Simulation summary

Calculations on InScO3 in R-3 with GGA-PBEsol yield a static dielectric constant ε0 of 15.8.
Experiment gives CaF2 (Fm-3m) a static permittivity of 6.64 (303 K). Calculations on CaF2 in Fm-3m with GGA-PBE yield a static dielectric constant ε0 of 8.6.
Calculations on PbSb2O6-type CaSb2O6 in P-31m with r²SCAN yield a static dielectric constant ε0 of 8.9.
Calculations on TiSn3O8 in I-42m with GGA-PBEsol (remark: doubtful) yield a static dielectric constant ε0 of 122.5.
Experiment gives unstrained TiZrO4 (Pbcn) a static permittivity of 39 (ceramic). Calculations on TiZrO4 in P21212 (-1.5% biaxial strain parallel to (010), zero out-of-plane strain) with GGA-PBE yield a static dielectric constant ε0 of 62.7.
With PBE+D3(BJ), we obtain for GaInS2 in R3m (remark: doubtful) a static dielectric constant ε0 of 9.6.
Calculations on 2H-GaCuO2 in P63/mmc (biaxially strained by -1% in the (0001) plane) with r²SCAN yield a static dielectric constant ε0 of 9.7.
In experiments on HfO2 (orthorhombic ferroelectric, Pca21), the static permittivity is 30 (approximate value, polycrystalline film). With GGA-PBE, we obtain for ferroelectric orthorhombic HfO2 a static dielectric constant ε0 of 23.4.
With GGA-PBEsol, we obtain for AlGaInN3 in Cm (remark: doubtful) a static dielectric constant ε0 of 10.8.
Calculations on RbSbF6 in R-3 (same cell size and shape as RbAsF6) with r²SCAN yield a static dielectric constant ε0 of 4.4.
With GGA-PBEsol, we obtain for kalsilite (AlKSiO4) in P63 (biaxially strained by +2% in the (0001) plane) (remark: doubtful) a static dielectric constant ε0 of 8.5.
Calculations on GeSi3O8 in Cmmm (+1.6% biaxial strain parallel to (001), zero out-of-plane strain) with GGA-PBEsol yield a static dielectric constant ε0 of 13.1.
Calculations on elpasolite YLiCs2Cl6 in Fm-3m (3 GPa) with LDA yield a static dielectric constant ε0 of 7.5.
Calculations on B6P in R-3m with GGA-PBEsol yield a static dielectric constant ε0 of 7.9.
With GGA-PBEsol, we obtain for Na3LiCl4 in P-43m a static dielectric constant ε0 of 4.0.
With GGA-PBEsol, we obtain for ZnMgO2 in P-6m2 (biaxially strained by -1.5% in the (10-10) plane) a static dielectric constant ε0 of 9.8.
With GGA-PBEsol, we obtain for GaAl7As8 in P-4m2 a static dielectric constant ε0 of 12.0.
With GGA-PBEsol, we obtain for HfSiC2 in P3m1 (remark: doubtful) a static dielectric constant ε0 of 17.4.
With GGA-PBEsol, we obtain for CuAlTi2O6 in R3 (remark: doubtful) a static dielectric constant ε0 of 28.0.
Experimentally, ZnS (β, F-43m) has a static permittivity of 8.3. Calculations on wurtzite ZnS with GGA-PBEsol yield a static dielectric constant ε0 of 8.8.
In experiments on TiPbO3 (P4mm), the static permittivity is 200 (perovskite, approximate value). With GGA-PBEsol, we obtain for tetragonal TiPbO3 a static dielectric constant ε0 of 77.7.
With GGA-PBEsol, we obtain for AlBN2 in Cm (biaxially strained by +0.8% in the (100) plane) a static dielectric constant ε0 of 9.8.
Calculations on Al2GaSbAs2 in I-4m2 (6 GPa) with GGA-PBE (remark: doubtful) yield a static dielectric constant ε0 of 13.0.
Calculations on GaInCdTe4 in P222 with GGA-PBEsol (remark: doubtful) yield a static dielectric constant ε0 of 13.9.
Experimentally, ZnO (wurtzite, P63mc) has a static permittivity of 9. With GGA-PBEsol, we obtain for ZnO in P63mc (remark: doubtful) a static dielectric constant ε0 of 11.0.
With r²SCAN, we obtain for Na2PtO2 in Immm (+1.5% uniaxial strain along [001]) a static dielectric constant ε0 of 8.3.
Calculations on CdBeSSe in R3m with GGA-PBEsol yield a static dielectric constant ε0 of 9.2.
Measurements on unstrained C (diamond, Fd-3m) find a static permittivity of 5.5. With GGA-PBE, we obtain for diamond (C) (biaxially strained by -1.5% in the (111) plane) a static dielectric constant ε0 of 5.8.
Calculations on In2GaAlO6 in P-6m2 (+1% biaxial strain in the (0001) plane) with GGA-PBE yield a static dielectric constant ε0 of 12.3.
Calculations on AgNaO in I4/mmm (-1% axial strain in the [001] direction) with GGA-PBE yield a static dielectric constant ε0 of 6.7.
Calculations on dolomite-type CaB2SnO6 (12 GPa) with GGA-PBEsol yield a static dielectric constant ε0 of 9.5.
With r2SCAN+D3(BJ), we obtain for Cs2SiF6 in Fm-3m a static dielectric constant ε0 of 4.7.